Calculations on CoSb₂O₆ [P3̄1m, #162] with r²SCAN (remark: not the ground state; doubtful) yield a hole effective mass (harmonic mean over directions) of 7.770 m_e.
Calculations on the Bi_{Zr} defect in zirconium oxide Zr₃O [P6₃22, #182] (1 of 18 replaced) with r2SCAN-L yield a density of electronic states g(E) within roughly 0.4 eV on either side of the Fermi level of 0.696 states/eV per atom.
With r²SCAN, we obtain for Pt₆Zn₈Al intermetallic [R3̄, #148] a lattice parameter along the a axis of 7.321 Å, a unit-cell parameter c of 15.53 Å, a density of 11.89 g/cm³, a mean nearest-neighbor separation of 2.525 Å and a min. internuclear distance of 2.514 Å.
With PET-OMat-S (machine-learned potential), we obtain for a (100) slab of CaRhBi₂ intermetallic [P4/nmm, #129] (film thickness 9.0 Å) a specific surface energy of 0.46 J m⁻².
Calculations on Ga substituting for Al (next to 4 Al, 2 Nb, 4 Ni and 4 Ru) in NbRu2NiAl2 [Amm2] (25% Ga) with r²SCAN yield a lattice parameter along the a axis of 3.134 Å, a lattice parameter b of 4.199 Å, a unit-cell parameter c of 12.57 Å, a mean distance between the dopant and its 14 nearest neighbours of 2.779 Å and a ΔV/V (per-atom volumes) of 0.182 %.
With B3LYP, we obtain for a neutral Cr vacancy (site 3 of 3) in TlCr5S8 [C2/m] (28-atom cell) (remark: not the ground state) a net spin magnetic moment per cell of 24 μ_B and a maximum atom-resolved spin moment of 2.903 μ_B.
With MACE-MPA-0 (machine-learned potential), we obtain for ordered Cs₀.₅K₀.₂₅Rb₀.₂₅InO [P1, #1] a bulk modulus B_0 of 17 GPa.
With GW (G0W0@r2SCAN), we obtain for the Ga₂SSeTe(010) surface [Cm, #8] (film thickness 5.8 Å) a computed band gap E_g of 3.77 eV.